Calculations on the reaction SiH4* → SiH3* + H* on Si-terminated NbSi2(10-12) precovered with 13.7 Si per nm² (1.53 nm² cell) with RPBE//rev-vdW-DF2 (remark: not checked against measurements; the layer has a lower arrangement that the search missed) yield a reaction energy (each species adsorbed separately) of -0.85 eV.

Calculations on the etch step (*Si)SiCl3 → *SiCl + SiCl2(g) (SiCl2 leaving; once the site has reacted with 2 HCl) on (110) surface of silicon with every outermost atom terminated by a single hydrogen atom (simulation box with 1.25 nm² in-plane area) with r2SCAN+rVV10 (remark: not checked against measurements; may include the relief of strain in an etched pit; other bonds change too) yield a reaction energy (to the adsorbed products, before desorption) of -0.66 eV.

With optB88-vdW//rev-vdW-DF2, we obtain for the step SiF* + H* → HF* + Si* on the (100) facet of Ir (remark: not checked against measurements) a reaction energy (each species adsorbed separately) of 2.15 eV.

With RPBE//rev-vdW-DF2, we obtain for cyclo[C(CCH3)CHCHCHCH]* → cyclo[C(CCH2)CHCHCHCH]* + H* on Co/Si-terminated CoSi2(110) (remark: not checked against measurements; the surface itself rearranges) a reaction energy (each species adsorbed separately) of 0.72 eV.

Calculations on the reaction Rh(C2H4)2(acac)* + O* → Rh(CH3C(O)CHC(CH2)O)(C2H4)2* + OH* on Rh(100) (acac: acetylacetonate) with rev-vdW-DF2 (remark: this method puts whole depositions too far uphill) yield a reaction energy (each species adsorbed separately) of -0.53 eV.

With HSE06-D3(BJ)//r2SCAN+rVV10, we obtain for the etch step (*Ge)(*GeCl)(*Si)SiCl + H(g) → Si-H-Ge, with the radical bridging the two atoms whose bond has parted (H• breaking the Si-Ge back bond, from the Si side) on Si0.5Ge0.5(100)-(2×1) with one Cl per dimer atom (periodic surface cell, 1.22 nm² in area) (remark: not checked against measurements; a structure isn't fully relaxed; its electronic state is in doubt; one random arrangement of the alloy) a reaction energy (from the separated reactants to the product) of -0.58 eV.

With r2SCAN+rVV10//rev-vdW-DF2, we obtain for the reaction AlCpCl* → AlCl* + (Cp)* on Al/Ru-terminated RuAl(110) (remark: this method puts whole depositions too far uphill; an adsorbate's ring lies on the surface, and has nearly left its metal; the slab's lower magnetic state isn't used) a reaction energy (each species adsorbed separately) of -0.44 eV.

With rev-vdW-DF2, we obtain for the elementary step ZrF4(ads) + SiI3(ads) → ZrF3(ads) + SiFI3(ads) on Si-terminated ZrSi2(021) (c < a < b axis setting) (remark: this method puts whole depositions too far uphill) a reaction energy (each species adsorbed separately) of 0.88 eV.